| crystal | case | functional | remark | computed mean energy of the third-lowest minority-spin impurity band in the gap (above the valence band edge) [eV] | computed bottom of the third-lowest minority-spin impurity band in the gap (above the valence band edge) [eV] | computed top of the third-lowest minority-spin impurity band in the gap (above the valence band edge) [eV] | filling of the third-lowest minority-spin impurity band in the gap [%] | share on C of the third-lowest minority-spin impurity band in the gap [%] | share on C's neighbors of the third-lowest minority-spin impurity band in the gap [%] |
|---|---|---|---|---|---|---|---|---|---|
| InAlP2 (P-4m2) with C on 12.5% of the Al sites (1.4×10²¹ cm⁻³) | ordered alloy, periodic array of neutral dopants, at the undoped r2SCAN lattice, site symmetry m, no spin-orbit coupling | LAK on r²SCAN geometries | not checked against measurements; another form is close in energy, and other methods may prefer it; the valence band edge is ill-defined | 2.22 | 1.96 | 2.43 | 0.0 | 15 | 27 |